* Cs2SrPu3O12 in P-1: r²SCAN+U mean Bader charge on cesium atoms 0.91 e, mean Bader charge on strontium atoms 1.68 e, mean Bader charge on plutonium atoms 2.76 e, mean Bader charge on oxygen atoms -0.98 e
* BaPd3Al5 in Cmcm: DFT (r2SCAN) nearest-neighbour bond length d(Pd–Al) 2.46 angstrom, nearest-neighbour bond length d(Ba–Pd) 3.52 angstrom
* YPt2GaAl in I-4m2: DFT (r2SCAN) reflectance trough wavelength 430 nm, R_min at the reflectivity dip 33 %
* Sr3AsP in P21/c: r²SCAN+rVV10 hole eff. mass (b direction) 1.2 mₑ, hole mass 2° off the c-axis 1.6 mₑ, effective hole mass along a direction tilted 2° from the normal to the b–c plane 22 mₑ
* Y4SnGe2 in I-42d: DFT (r2SCAN) number of electrons in occupied 4d states per Y atom 2.0, occupied Y 4d band centre relative to E_F -2.29 eV, number of electrons in occupied 5s states per Sn atom 1.3, occupied Sn 5s band centre relative to E_F -7.58 eV, number of electrons in occupied 5p states per Sn atom 3.2, occupied Sn 5p band centre relative to E_F -2.11 eV
* Sc4GeAs2P in P2/m: DFT (r2SCAN) Sc 3d partial density of states at the Fermi level per eV per Sc atom 0.24, Ge 4s partial density of states at the Fermi level per eV per Ge atom 0.003, Ge 4p partial density of states at the Fermi level per eV per Ge atom 0.66, As 4s partial density of states at the Fermi level per eV per As atom 0.003, As 4p partial density of states at the Fermi level per eV per As atom 0.17, P 3p partial density of states at the Fermi level per eV per P atom 0.11
* Cs3PuBr7 in Cm: r²SCAN+rVV10 net magnetization 0.0 μB/atom
* PtInS in Pmn21: DFT (r2SCAN) ΔH_f -0.6 eV per atom
* FePt2 in I4/mmm: DFT (r2SCAN) size of the spin moment per iron atom with spin-orbit interaction included 3.33 Bohr magnetons, size of the spin moment per platinum atom with spin-orbit interaction included 0.32 Bohr magnetons, net spin moment μ_S from a spin-orbit calculation 3.86 μB per formula unit
* Ni4Pt3 in I4/mmm: DFT (r2SCAN) reflectivity at 450 nm 63 %, reflectivity at 550 nm 68 %, reflectivity at 633 nm 73 %, reflectivity at 650 nm 74 %
* cubic antiperovskite Ca3PN: DFT (r2SCAN) energy separation between the two highest valence bands 0.00 eV
* InP: r²SCAN+rVV10 shifted to the HSE06 gap direct absorption coefficient at 589 nm 4.8 per μm, photovoltaic efficiency limit of a 0.5 μm film from direct optical transitions 30.6 %
* C14H10N4O6 in P21/c: r²SCAN+rVV10 hole effective mass perpendicular to the bc plane 4.9 mₑ, hole mass parallel to the c-axis 9.1 mₑ
* ordered Sr0.2Ca0.8Sn3 in P4/mmm: DFT (r2SCAN) absorptive part of the interband relative permittivity at 0.5 eV 199, absorptive part of the interband relative permittivity at 0.75 eV 135, absorptive part of the interband relative permittivity at 1 eV 86, absorptive part of the interband relative permittivity at 1.25 eV 47, absorptive part of the interband relative permittivity at 1.5 eV 39, absorptive part of the interband relative permittivity at 2 eV 19
* Pd12Al3Sb in P4/mmm: DFT (r2SCAN) modulus of elasticity in shear 53.2 GPa, modulus of elasticity in tension 145 GPa, lateral contraction ratio ν 0.36, mass density 10.3 g/cm^3, bulk modulus 177 GPa, A_U 1.5
* La5YTe6 in C2/m: r²SCAN+rVV10 bulk modulus 62 GPa